When orthorhombic Fe2CoSi (iron cobalt silicide) (space group Pmmm) is calculated with r2SCAN, the iron 3d occupation number per atom is 6.8, the barycentre of the filled part of the Fe 3d band referenced to the Fermi energy is -2.63 eV, the cobalt 3d occupation number per atom is 7.9, the barycentre of the filled part of the Co 3d band referenced to the Fermi energy is -2.33 eV, the silicon 3p occupation number per atom is 3.1 and the barycentre of the filled part of the Si 3p band referenced to the Fermi energy is -4.92 eV.
We ran r2SCAN on tetragonal V2NiB2 (vanadium nickel boride) (space group P4/mbm) and found that its incompressibility is 279 GPa.
When EuZn2Sn2 (space group P4/nmm) is calculated with r2SCAN, the PDOS(EF) of europium 5d orbitals per eV per atom of Eu is 0.14, the PDOS(EF) of europium 4f orbitals per eV per atom of Eu is 0.15, the PDOS(EF) of zinc 3d orbitals per eV per atom of Zn is 0.006, the PDOS(EF) of tin 5s orbitals per eV per atom of Sn is 0.032 and the PDOS(EF) of tin 5p orbitals per eV per atom of Sn is 0.23.
We ran r2SCAN on tetragonal Hf2Pd2InSb (hafnium palladium indium antimonide) (space group I-42d) and found that its mh* (ab plane) is 0.68 mₑ and its hole eff. mass (c direction) is 0.72 mₑ.
When rhombohedral Ca-La-Mg compound CaLaMg17 (space group R3m) is calculated with r2SCAN, the average net Bader charge per Ca atom is 1.33 e and the average net Bader charge per La atom is 1.13 e.
We ran r2SCAN+rVV10 on rhombohedral CuAsS (space group R-3m) and found that its interband part of Im ε(ω) at a photon energy of 3 eV is 5.6 and its interband part of Im ε(ω) at a photon energy of 5 eV is 9.1.
When Ni9CuGe2 (space group P4/mmm) is calculated with r2SCAN, the interband part of Im ε(ω) at a photon energy of 3 eV is 9.5 and the interband part of Im ε(ω) at a photon energy of 5 eV is 7.8.
We ran r2SCAN+rVV10 on C38H32As2 (space group C2) and found that its me* (DOS) is 8.3 mₑ, its NC (300 K) is 5.9e+20 cm⁻³, its energy separation to the next conduction band is 0.00 eV, its mh* is 24 mₑ, its DOS effective mass m*_DOS (holes) is 8.1 mₑ and its Nv at 300 K is 5.8e+20 cm⁻³.
When Fe4Ir2GaSi (space group P-4m2) is calculated with r2SCAN, the ε′(633 nm) is -1.0 and the imaginary permittivity ε″ at 633 nm is 32.
We ran r2SCAN+rVV10 on Cu3PdBr8 (space group C2/m) and found that its electron effective mass is 5.90 mₑ.
We ran r2SCAN on hexagonal Cs2TeF6 (space group P6_3mc) and found that its average volume of cesium atoms by Bader partitioning is 36.1 Å3, its average volume of tellurium atoms by Bader partitioning is 15.8 Å3 and its average volume of fluorine atoms by Bader partitioning is 16.6 Å3.
When monoclinic CaZn3O4 (calcium zinc oxide) (space group Cm) is calculated with r2SCAN + spin-orbit coupling, the VB spin splitting is 0.00 meV, the valence-band spin-splitting coefficient α is 0.06 eV Å and the CB spin splitting is 0.00 meV.